Calculated properties

nonpolar layered hexagonal GaN with its layers held flat and beryllium substituting for 2.08% of the cations and oxygen for 2.08% of the anions, relaxed lattice parameters and positions (zero stress), one Ga47BeN47O SQS, no configurational averaging by DFT (LDA) (remark: not checked against measurements) => ΔE relative to wurtzite 473.6 meV per formula unit
Zn-Mo co-doped h-BN-like AlN (6.25% Zn, 2.08% Mo of cation sites), constrained to be planar, relaxed lattice parameters and positions (zero stress), one Al44Zn3MoN48 SQS, no configurational averaging by HSE06 on r²SCAN+rVV10 geometries (remark: not checked against measurements) => ΔE relative to wurtzite 204.9 meV per formula unit
layered hexagonal (held flat) GaN with As on 8.33% of the anion sites, stress-free, Ga48N44As4 cell by HSE06 on r²SCAN+rVV10 geometries (remark: not checked against measurements) => ΔE relative to wurtzite 532.2 meV per formula unit
B1-phase AlN with Zn occupying 4.17% and Ti occupying 4.17% of cation sites, relaxed lattice parameters and positions (zero stress), one Al44Zn2Ti2N48 SQS, no configurational averaging by DFT (LDA) (remark: the same calculation in r2SCAN+rVV10 missed its lab check) => ΔE relative to wurtzite 196.0 meV per formula unit
ZB GaN containing 16.7% gadolinium (cation basis), relaxed lattice parameters and positions (zero stress), one Ga40Gd8N48 SQS, no configurational averaging by HSE06 on r²SCAN+rVV10 geometries (remark: not checked against measurements) => ΔE relative to wurtzite 50.6 meV per formula unit
ZB ZnO containing 8.33% beryllium (cation basis), relaxed lattice parameters and positions (zero stress), one Zn44Be4O48 SQS, no configurational averaging by DFT (r2SCAN) (remark: not checked against measurements) => ΔE relative to wurtzite 16.1 meV per formula unit
ZB GaN containing 25% scandium (cation basis), relaxed lattice parameters and positions (zero stress), one Ga36Sc12N48 SQS, no configurational averaging by DFT (r2SCAN) (remark: not checked against measurements) => ΔE relative to wurtzite 16.1 meV per formula unit
layered hexagonal (held flat) Al0.83Sc0.17N with compensating vacancies on 4.17% of the cation sites and compensating vacancies on 4.17% of the N sites, stress-free, one quasi-random Al38Sc8N46 cell by r²SCAN+rVV10 (remark: not checked against measurements) => ΔE relative to wurtzite 77.0 meV per formula unit
B1-phase AlN with Ca occupying 16.7% and Zr occupying 16.7% of cation sites, relaxed lattice parameters and positions (zero stress), one Al32Ca8Zr8N48 SQS, no configurational averaging by DFT (r2SCAN) (remark: the same calculation in r2SCAN+rVV10 missed its lab check) => ΔE relative to wurtzite 261.7 meV per formula unit
ZB AlN containing 16.7% indium (cation basis), relaxed lattice parameters and positions (zero stress), one Al40In8N48 SQS, no configurational averaging by DFT (PBEsol) (remark: not checked against measurements) => ΔE relative to wurtzite 45.8 meV per formula unit
zinc blende ZnO with Mg on 50% of the cation sites, stress-free, one quasi-random Zn24Mg24O48 cell by DFT (LDA) (remark: not checked against measurements) => ΔE relative to wurtzite 31.4 meV per formula unit
layered hexagonal ZnO doped with 50 cat% Cd, held flat, relaxed lattice parameters and positions (zero stress), one Zn24Cd24O48 SQS, no configurational averaging by DFT (LDA) (remark: not checked against measurements) => ΔE relative to wurtzite 71.3 meV per formula unit
rock salt GaN with Er on 16.7% of the cation sites, stress-free, one quasi-random Ga40Er8N48 cell by DFT (LDA) (remark: the same calculation in r2SCAN+rVV10 missed its lab check) => ΔE relative to wurtzite 610.0 meV per formula unit
ZB AlN containing 33.3% scandium (cation basis), relaxed lattice parameters and positions (zero stress), one Al32Sc16N48 SQS, no configurational averaging by DFT (LDA) (remark: not checked against measurements) => ΔE relative to wurtzite 55.1 meV per formula unit
layered hexagonal (held flat) AlN with Sc on 16.7% of the cation sites, stress-free, one quasi-random Al40Sc8N48 cell by r²SCAN+rVV10 (remark: not checked against measurements) => ΔE relative to wurtzite 142.7 meV per formula unit
AlN constrained to the flat-layered hexagonal structure with In (25% of total cations) segregated to every second cation layer along [0001], fully relaxed Al36In12N48 supercell by DFT (PBEsol) (remark: not checked against measurements) => ΔE relative to wurtzite 346.6 meV per formula unit
zinc blende AlN with Nd on 25% of the cation sites, stress-free, one quasi-random Al36Nd12N48 cell by r²SCAN+rVV10 (remark: not checked against measurements) => ΔE relative to wurtzite 103.2 meV per formula unit
B1-phase GaN with Ca occupying 12.5% and Ti occupying 12.5% of cation sites, relaxed lattice parameters and positions (zero stress), one Ga36Ca6Ti6N48 SQS, no configurational averaging by DFT (LDA) (remark: the same calculation in r2SCAN+rVV10 missed its lab check) => ΔE relative to wurtzite 473.4 meV per formula unit
zinc blende ZnO with Sr on 25% of the cation sites, stress-free, one quasi-random Zn36Sr12O48 cell by r²SCAN+rVV10 (remark: not checked against measurements) => ΔE relative to wurtzite 48.0 meV per formula unit
B1-phase GaN with Ca occupying 16.7% and Hf occupying 16.7% of cation sites, relaxed lattice parameters and positions (zero stress), one Ga32Ca8Hf8N48 SQS, no configurational averaging by DFT (LDA) (remark: the same calculation in r2SCAN+rVV10 missed its lab check) => ΔE relative to wurtzite 335.3 meV per formula unit
ZB GaN containing 25% dysprosium (cation basis), relaxed lattice parameters and positions (zero stress), one Ga36Dy12N48 SQS, no configurational averaging by HSE06 on r²SCAN+rVV10 geometries (remark: not checked against measurements) => ΔE relative to wurtzite 79.7 meV per formula unit
layered hexagonal (held flat) Al0.75Sc0.25N with In on 2.08% of the cation sites, stress-free, one quasi-random Al35Sc12InN48 cell by DFT (LDA) (remark: not checked against measurements) => ΔE relative to wurtzite 79.7 meV per formula unit
layered hexagonal Ga0.75Sc0.25N doped with 4.17 cat% Lu, held flat, relaxed lattice parameters and positions (zero stress), one Ga34Sc12Lu2N48 SQS, no configurational averaging by r²SCAN+rVV10 (remark: not checked against measurements) => ΔE relative to wurtzite 240.1 meV per formula unit
zinc blende ZnO with Na on 25% of the cation sites and Ga on 25% of the cation sites, stress-free, one quasi-random Zn24Na12Ga12O48 cell by HSE06 on r²SCAN+rVV10 geometries (remark: not checked against measurements) => ΔE relative to wurtzite 33.1 meV per formula unit
zinc blende Ga0.75Sc0.25N with compensating cation and N vacancies on 4.17% and 4.17% of their respective sites, relaxed lattice parameters and positions (zero stress), one Ga34Sc12N46 SQS, no configurational averaging by HSE06 on r²SCAN+rVV10 geometries (remark: not checked against measurements) => ΔE relative to wurtzite 84.6 meV per formula unit
zinc blende GaN with O on 6.25% of the anion sites and compensating vacancies on 2.08% of the cation sites, stress-free, Ga47N45O3 cell by DFT (LDA) (remark: not checked against measurements) => ΔE relative to wurtzite 13.1 meV per formula unit
layered hexagonal GaN doped with 50 cat% Lu, held flat, relaxed lattice parameters and positions (zero stress), one Ga24Lu24N48 SQS, no configurational averaging by DFT (r2SCAN) (remark: not checked against measurements) => ΔE relative to wurtzite 138.2 meV per formula unit
B1-phase GaN with Zn occupying 12.5% and Zr occupying 12.5% of cation sites, relaxed lattice parameters and positions (zero stress), one Ga36Zn6Zr6N48 SQS, no configurational averaging by r²SCAN+rVV10 (remark: this method missed its lab check) => ΔE relative to wurtzite 592.9 meV per formula unit
rock salt Al0.67Sc0.33N with Ti on 6.25% of the cation sites and compensating vacancies on 2.08% of the cation sites, stress-free, one quasi-random Al28Sc16Ti3N48 cell by DFT (LDA) (remark: the same calculation in r2SCAN+rVV10 missed its lab check) => ΔE relative to wurtzite -44.0 meV per formula unit
zinc blende AlN with Mg on 4.17% of the cation sites and V on 2.08% of the cation sites, stress-free, one quasi-random Al45Mg2VN48 cell by HSE06 on r²SCAN+rVV10 geometries (remark: not checked against measurements) => ΔE relative to wurtzite 63.7 meV per formula unit
AlN in the rock-salt (B1) structure with O replacing 12.5% of the anions and 4.17% of the cation sites left vacant for charge compensation, fully relaxed Al46N42O6 supercell by HSE06 on r²SCAN+rVV10 geometries (remark: the same calculation in r2SCAN+rVV10 missed its lab check) => ΔE relative to wurtzite 257.9 meV per formula unit
rock salt ZnO with uncompensated vacancies on 6.25% of the O sites, fully relaxed Zn48O45 supercell by HSE06 on r²SCAN+rVV10 geometries (remark: the same calculation in r2SCAN+rVV10 missed its lab check; an electronic state is unsure) => ΔE relative to wurtzite 280.5 meV per formula unit